First-principles data

1. Ni9Zr2Mg [P4/mmm, No. 123]: r2SCAN electrons per atom (filled shells, Zr 4d) 3.3, band centre from the Fermi level (filled shells, Zr 4d) -3.03 eV, electrons per atom (filled shells, Ni 3d) 8.9, band centre from the Fermi level (filled shells, Ni 3d) -1.88 eV
2. Rh5Fe2Mo [I4/mmm, No. 139]: r2SCAN reflectance (450 nm) 71 %, reflectance (550 nm) 73 %, reflectance (633 nm) 72 %, reflectance (650 nm) 72 %
3. CuPt4Mo [C2/m, No. 12]: r2SCAN states at Fermi level with spin-orbit coupling 0.71 per eV per atom
4. orthorhombic BiF3: r2SCAN bulk modulus 67 GPa
5. CsK2BS3 [Pmmn]: HSE06 computed least direct gap 3.82 eV, computed band gap with spin-orbit coupling 3.53 eV
6. Y5Fe2 [C2/c]: r2SCAN volume 26.7 Å³ per atom
7. C4H6O3S2 [P21/c, No. 14]: r2SCAN+rVV10 hole mass (at 7° from a) 3.7 m_e, hole mass (along b) 5.7 m_e, hole mass (at 7° from the normal to the ab plane) 22 m_e
8. Cu3PtO6 [P1]: r2SCAN+U states at Fermi level with spin-orbit coupling 0.22 per eV per atom
9. LaTa4N6 [Cmcm]: r2SCAN unscreened plasma energy of free electrons 2.95 eV, least unscreened plasma energy over polarisations 1.28 eV, lowest plasmon 15.18 eV, plasmonic quality −ε1/ε2 at 633 nm 0.07, sunlight absorbed by an opaque piece 48 %, daylight through a 10 nm film 30 %
10. Ga3Ho5 [P63/mcm, No. 193]: r2SCAN states at the Fermi level per eV per atom of its element (Ho 5d) 0.83, states at the Fermi level per eV per atom of its element (Ga 4s) 0.018, states at the Fermi level per eV per atom of its element (Ga 4p) 0.90
11. In2Zn15Sr2 [R-3m, No. 166]: r2SCAN colour CIELAB (L*) 89, colour CIELAB (a*) 1, colour CIELAB (b*) -1, colour CIELAB (C*) 1
12. AlSr [R-3m, No. 166]: r2SCAN+rVV10 mean Bader basin volume (Sr) 39.1 Å³, mean Bader basin volume (Al) 34.4 Å³
13. MoOAsF9 [P21/c, No. 14]: r2SCAN+rVV10 mean Bader basin volume (Mo) 8.9 Å³, mean Bader basin volume (As) 5.1 Å³, mean Bader basin volume (O) 17.0 Å³, mean Bader basin volume (F) 14.2 Å³
14. In2Cu3Ba [Cmcm, No. 63]: r2SCAN states at the Fermi level 0.44 per eV per atom
15. MnFe [C2/m]: r2SCAN resistivity times mean free path along worst axis 32.9 ×10⁻¹⁶ Ω m²
16. Ca2MgAsP [Cmc21]: r2SCAN formation energy -1.25 eV per atom